{"formula": "W (110), bare", "case": "reaction [C4H11OSi]* + Hf(NMe2)4 → NMe2* + [C4H11OSi]Hf(NMe2)3* (Hf(NMe2)4 = tetrakis(dimethylamido)hafnium) at a full inhibitor layer of methoxytrimethylsilane (bound by SiMe3(OMe) → SiC4H11O* + ½ H2; 2.7 per nm²), supercell area of 1.48 nm²", "xc": "r²SCAN+rVV10", "remark": "an unconfirmed saddle", "Bader charge of the reacting W atom at the transition state [e]": 0.03, "Bader charge of the reacting O atom at the transition state [e]": -1.41, "Bader charge of the reacting Hf atom at the transition state [e]": 2.42, "Bader charge of the reacting N atom at the transition state [e]": -1.16}